Simulation summary

compound & symmetry & case & theory & result & experiment \\
\hline
CuAu-I-type GaSb0.5As0.5 & - & gap: HSE06, wavelength: 589, thickness: 500 & r2SCAN with independent particles and HSE06's gap & spread of the onset of absorption between polarisations 0.07 eV; absorption coefficient at 589 nm 9.58 per μm; limiting solar efficiency of a film 500 nm thick 22.0 %; electronic permittivity by independent particles 12.51 & - \\
YScO3 & P6_3cm, no. 185 & gap: HSE06, wavelength: 589, thickness: 500 & r2SCAN with independent particles and HSE06's gap & spread of the onset of absorption between polarisations 0.16 eV; absorption coefficient at 589 nm 0.00 per μm; limiting solar efficiency of a film 500 nm thick 0.0 %; electronic permittivity by independent particles 3.70; Abbe number 43.3 & - \\
chalcopyrite LiInSe2 & I-42d & - & r2SCAN with independent particles and HSE06's gap & spread of the onset of absorption between polarisations 0.07 eV; electronic permittivity by independent particles 5.38 & - \\
Cu2CdSnSe2S2 & C2, no. 5 & - & r2SCAN with independent particles and HSE06's gap & spread of the onset of absorption between polarisations 0.03 eV; electronic permittivity by independent particles 8.48 & - \\
Ba2ZnAs2 & Ibam, no. 72 & - & r2SCAN with independent particles and HSE06's gap & spread of the onset of absorption between polarisations 0.13 eV; electronic permittivity by independent particles 9.10; limiting solar efficiency of a film 500 nm thick 26.2 %; absorption coefficient at 589 nm 7.99 per μm & - \\
HgCdBe2S4 & I-42m & - & r2SCAN+rVV10 with independent particles and HSE06's gap & spread of the onset of absorption between polarisations 0.65 eV; electronic permittivity by independent particles 5.83; limiting solar efficiency of a film 500 nm thick 8.5 %; absorption coefficient at 589 nm 0.00 per μm & - \\
CdSiP2 & I-42d, no. 122 & - & r2SCAN with independent particles and HSE06's gap & spread of the onset of absorption between polarisations 0.01 eV; electronic permittivity by independent particles 9.14; limiting solar efficiency of a film 500 nm thick 6.2 %; absorption coefficient at 589 nm 0.00 per μm & - \\
Na3Cu2FeO6 & C2/m, no. 12 & - & r2SCAN+U with independent particles and r2SCAN+U's gap & spread of the onset of absorption between polarisations 0.33 eV; electronic permittivity by independent particles 6.78; absorption coefficient at 589 nm 24.85 per μm; limiting solar efficiency of a film 30 nm thick 7.5 % & - \\
Cu2VO3(AsO4) & Cc, no. 9 & - & r2SCAN+U with independent particles and r2SCAN+U's gap & spread of the onset of absorption between polarisations 0.10 eV; electronic permittivity by independent particles 4.41; absorption coefficient at 589 nm 0.00 per μm; limiting solar efficiency of a film 30 nm thick 4.44 % & - \\
ordered Hf0.875Zr0.125O2 & P1, no. 1 & gap: HSE06, wavelength: 532, thickness: 500 & r2SCAN with independent particles and HSE06's gap & spread of the onset of absorption between polarisations 0.08 eV; absorption coefficient at 532 nm 0.00 per μm; limiting solar efficiency of a film 500 nm thick 0.0 %; electronic permittivity by independent particles 4.41; Abbe number 48.2 & - \\
double perovskite NiMnSc2O6 & - & gap: own, wavelength: 413, thickness: 200 & r2SCAN+U with independent particles and r2SCAN+U's gap & spread of the onset of absorption between polarisations 0.05 eV; absorption coefficient at 413 nm 20.80 per μm; limiting solar efficiency of a film 200 nm thick 13.9 %; electronic permittivity by independent particles 6.24 & - \\
CuAlTe2 & I-42d & gap: HSE06, wavelength: 1550, thickness: 500 & r2SCAN with independent particles and HSE06's gap & spread of the onset of absorption between polarisations 0.08 eV; absorption coefficient at 1550 nm 0.00 per μm; limiting solar efficiency of a film 500 nm thick 12.4 %; electronic permittivity by independent particles 7.91 & - \\
rock-salt ZnS & - & gap: HSE06, wavelength: 633, thickness: 500 & r2SCAN with independent particles and HSE06's gap & spread of the onset of absorption between polarisations 0.00 eV; absorption coefficient at 633 nm 0.00 per μm; limiting solar efficiency of a film 500 nm thick 0.2 %; electronic permittivity by independent particles 7.93 & ZnS (sphalerite, F-43m): electronic permittivity 5.2 \\
CuIn3Sb2Te2 & P-4m2, no. 115 & - & r2SCAN with independent particles and HSE06's gap & spread of the onset of absorption between polarisations 0.01 eV; electronic permittivity by independent particles 11.55; limiting solar efficiency of a film 500 nm thick 22.8 %; absorption coefficient at 589 nm 16.23 per μm & - \\
Cd2Ge7O16 & P-4b2, no. 117 & gap: HSE06, wavelength: 589, thickness: 500 & r2SCAN with independent particles and HSE06's gap & spread of the onset of absorption between polarisations 0.04 eV; absorption coefficient at 589 nm 0.00 per μm; limiting solar efficiency of a film 500 nm thick 0.0 %; electronic permittivity by independent particles 3.29; Abbe number 44.2 & - \\
Ta2O5 & Pmmn, no. 59 & gap: HSE06, wavelength: 589, thickness: 500 & r2SCAN with independent particles and HSE06's gap & spread of the onset of absorption between polarisations 0.15 eV; absorption coefficient at 589 nm 0.00 per μm; limiting solar efficiency of a film 500 nm thick 0.0 %; electronic permittivity by independent particles 4.30; Abbe number 26.1 & Ta2O5 (phase not stated): electronic permittivity 4.84 (from refractive index squared) \\
Sb3AsS6 & Pmc21 & - & r2SCAN+rVV10 with independent particles and HSE06's gap & spread of the onset of absorption between polarisations 0.14 eV; electronic permittivity by independent particles 11.64; absorption coefficient at 589 nm 12.28 per μm & - \\
Ca3Cr2O7 & Cmc2_1, no. 36 & - & r2SCAN+U with independent particles and r2SCAN+U's gap & spread of the onset of absorption between polarisations 0.18 eV; electronic permittivity by independent particles 7.12; absorption coefficient at 589 nm 13.99 per μm & - \\
zircon-type LuVO4 & I41/amd & gap: HSE06, wavelength: 589, thickness: 500 & r2SCAN with independent particles and HSE06's gap & spread of the onset of absorption between polarisations 0.05 eV; absorption coefficient at 589 nm 0.00 per μm; limiting solar efficiency of a film 500 nm thick 0.0 %; electronic permittivity by independent particles 4.28; Abbe number 28.7 & - \\
Tl2MgSnTe4 & I-42m, no. 121 & - & r2SCAN+rVV10 with independent particles and HSE06's gap & spread of the onset of absorption between polarisations 0.31 eV; electronic permittivity by independent particles 10.65; limiting solar efficiency of a film 500 nm thick 14.8 %; absorption coefficient at 589 nm 12.73 per μm & - \\
stannite-type Cu2ZnSiTe4 & - & - & r2SCAN+rVV10 with independent particles and HSE06's gap & spread of the onset of absorption between polarisations 0.08 eV; electronic permittivity by independent particles 9.97; limiting solar efficiency of a film 500 nm thick 26.5 %; absorption coefficient at 589 nm 17.46 per μm & - \\
Sb4Te3Se3 & Pmc21 & - & r2SCAN with independent particles and HSE06's gap & spread of the onset of absorption between polarisations 0.07 eV; electronic permittivity by independent particles 21.21; limiting solar efficiency of a film 500 nm thick 22.4 %; absorption coefficient at 589 nm 53.43 per μm & - \\
Cu2MgSiTe3S & Cm, no. 8 & - & r2SCAN with independent particles and HSE06's gap & spread of the onset of absorption between polarisations 0.13 eV; electronic permittivity by independent particles 8.01; limiting solar efficiency of a film 30 nm thick 8.4 %; absorption coefficient at 589 nm 3.04 per μm & - \\
BaCo2(PO4)2 & P-3 & gap: own, wavelength: 589, thickness: 500 & r2SCAN+U with independent particles and r2SCAN+U's gap & spread of the onset of absorption between polarisations 0.18 eV; absorption coefficient at 589 nm 0.00 per μm; limiting solar efficiency of a film 500 nm thick 0.0 %; electronic permittivity by independent particles 2.75; Abbe number 38.3 & - \\